First-principles data

| compound | symmetry | functional | mass per unit volume [g cm⁻³] | energy relative to competing phases [meV atom⁻¹] |
|---|---|---|---|---|
| orthorhombic NiCoPt2O6 | Cmmm, no. 65 | r2SCAN+U | 9.47 | 28 |